compound	symmetry	system	functional	result
NaBaHgBi	F-43m, #216	+1.5% equibiaxial strain in (111), other strain components zero	HSE06	average nearest-neighbor distance 3.515 Å; smallest first-neighbour distance of barium 3.555 Å; maximum first-shell bond length around barium 3.570 Å
SbS	P-3m1	on the lattice of BiS	r2SCAN+D3(BJ)	average nearest-neighbor distance 2.772 Å; mean first-shell distance at the Sb site 2.830 Å
SrMg2P2	I4/mmm	on the lattice of BaMg2P2	HSE06	average nearest-neighbor distance 2.778 Å; average distance from the Sr site to its 20 nearest neighbors 3.830 Å
Rh5Ge	C2/m	+3% biaxial strain in the (001) plane, other dimensions held	r²SCAN	average nearest-neighbor distance 2.704 Å; smallest first-neighbour distance of germanium 2.696 Å; maximum first-shell bond length around germanium 2.791 Å
InGaPSb	P2221	+3% biaxial strain in the (001) plane, other dimensions held	r²SCAN	average nearest-neighbor distance 2.581 Å; smallest first-neighbour distance of antimony 2.693 Å; maximum first-shell bond length around antimony 2.807 Å
Cd3In2Al	Cmmm	-3.6% biaxial strain in the (001) plane, other dimensions held	r²SCAN	average nearest-neighbor distance 2.910 Å; smallest first-neighbour distance of indium 3.044 Å; maximum first-shell bond length around indium 3.573 Å
NbW4Mo2	Cm, #8	+3% equibiaxial strain in (001), other strain components zero	r²SCAN	average nearest-neighbor distance 2.754 Å; smallest first-neighbour distance of tungsten 2.754 Å; maximum first-shell bond length around tungsten 3.324 Å
Na2GaH5	P4/mmm, #123	lattice parameters set to Na2AlH5 values	HSE06	average nearest-neighbor distance 1.940 Å; average distance from the Ga site to its 6 nearest neighbors 1.737 Å
HfFePtSi2	I-4m2	on the lattice of HfFeNiSi2	PBEsol	average nearest-neighbor distance 2.350 Å; average distance from the Pt site to its 4 nearest neighbors 2.264 Å
LaH2Br	R-3m, #166	lattice parameters set to LaH2I values	r2SCAN+D3(BJ)	average nearest-neighbor distance 2.549 Å; average distance from the Br site to its 7 nearest neighbors 3.136 Å
Ba6Cr3O14	P3, #143	lattice parameters set to Ba6Mo3O14 values	r²SCAN	average nearest-neighbor distance 1.990 Å; mean first-shell distance at the Cr site 1.794 Å
Cr3Fe3Ge2	R32	on the lattice of Cr3Mo3Ge2	PBEsol	average nearest-neighbor distance 2.427 Å; average distance from the Fe site to its 14 nearest neighbors 2.766 Å
Zr2SiC	P6_3/mmc, #194	+1% equibiaxial strain in (0001), other strain components zero	r²SCAN	average nearest-neighbor distance 2.460 Å; smallest first-neighbour distance of carbon 2.327 Å; maximum first-shell bond length around carbon 2.327 Å
Sr2Ni2SnSi3	Cm, #8	+1.5% axial strain along [100] at fixed cross-section	r²SCAN	average nearest-neighbor distance 2.577 Å; smallest first-neighbour distance of strontium 3.159 Å; maximum first-shell bond length around strontium 3.674 Å
Gd2CN2O2	P-3m1, #164	+1.6% equibiaxial strain in (0001), other strain components zero	PBEsol	average nearest-neighbor distance 1.836 Å; smallest first-neighbour distance of gadolinium 2.286 Å; maximum first-shell bond length around gadolinium 2.608 Å
Ga3AlN2As2	Pm, #6	lattice parameters set to Ga3AlN2P2 values	r²SCAN	average nearest-neighbor distance 2.023 Å; average distance from the As site to its 4 nearest neighbors 2.359 Å
Ag2CdSiS3Te	Cm, #8	+2.4% equibiaxial strain in (001), other strain components zero	HSE06	average nearest-neighbor distance 2.369 Å; smallest first-neighbour distance of tellurium 2.540 Å; maximum first-shell bond length around tellurium 2.844 Å
SrTaO2	C2/m	on the lattice of CaTaO2	r²SCAN	average nearest-neighbor distance 2.248 Å; average distance from the Sr site to its 6 nearest neighbors 2.382 Å
RbMg4Sb3	P4/mmm	+1% uniaxial strain along [001], other dimensions held	HSE06	average nearest-neighbor distance 2.996 Å; smallest first-neighbour distance of antimony 2.820 Å; maximum first-shell bond length around antimony 2.986 Å
BaCa4Te3Se2	Cm	+2.4% biaxial strain in the (010) plane, other dimensions held	HSE06	average nearest-neighbor distance 3.125 Å; smallest first-neighbour distance of selenium 3.017 Å; maximum first-shell bond length around selenium 3.355 Å
Zr3Ga5	Pmmm, #47	lattice parameters set to Ti3Ga5 values	r²SCAN	average nearest-neighbor distance 2.711 Å; average distance from the Zr site to its 12 nearest neighbors 2.813 Å
lithium azide (LiN3)	R-3m, #166	[0001]–[1-100] shear strain: +2.25%	PBEsol	average nearest-neighbor distance 1.437 Å; smallest first-neighbour distance of lithium 2.203 Å; maximum first-shell bond length around lithium 2.237 Å
Sr4Ga6O12S	I-43m	on the lattice of Sr4Al6O12S	r²SCAN	average nearest-neighbor distance 1.952 Å; average distance from the Ga site to its 4 nearest neighbors 1.813 Å
Cu2HgPbS2Te2	Fmm2, #42	lattice parameters set to Cu2HgGeS2Te2 values	r²SCAN	average nearest-neighbor distance 2.397 Å; average distance from the Pb site to its 4 nearest neighbors 2.684 Å
NiZrGeAs	P4/nmm, #129	[110]–[001] shear strain: +2.25%	PBEsol	average nearest-neighbor distance 2.524 Å; smallest first-neighbour distance of germanium 2.621 Å; maximum first-shell bond length around germanium 2.887 Å
D023 MnPd3	I4/mmm, #139	-4.5% equibiaxial strain in (001), other strain components zero	r²SCAN	average nearest-neighbor distance 2.645 Å; smallest first-neighbour distance of manganese 2.645 Å; maximum first-shell bond length around manganese 2.717 Å
CB4Cl6O	R3m, #160	[0001]–[11-20] shear strain: +1.5%	HSE06+D3	average nearest-neighbor distance 1.613 Å; smallest first-neighbour distance of oxygen 1.132 Å; maximum first-shell bond length around oxygen 1.132 Å
Ga6S2OSe6	Imm2, #44	lattice parameters set to Al6S2OSe6 values	HSE06	average nearest-neighbor distance 2.214 Å; mean first-shell distance at the Ga site 2.317 Å
TiFeSi2	Fm-3m	on the lattice of MnFeSi2	PBEsol	average nearest-neighbor distance 2.380 Å; average distance from the Ti site to its 8 nearest neighbors 2.380 Å
Sr2Rh2Pt	Immm, #71	lattice parameters set to Sr2Rh2Ni values	r²SCAN	average nearest-neighbor distance 2.768 Å; average distance from the Pt site to its 4 nearest neighbors 2.577 Å
SrSnTi2O6	R3, #146	lattice parameters set to SrSnHf2O6 values	r²SCAN	average nearest-neighbor distance 2.046 Å; average distance from the Ti site to its 6 nearest neighbors 2.027 Å
Y3TaO7	Cmcm, #63	-3% equibiaxial strain in (010), other strain components zero	r²SCAN	average nearest-neighbor distance 2.064 Å; smallest first-neighbour distance of tantalum 1.956 Å; maximum first-shell bond length around tantalum 1.959 Å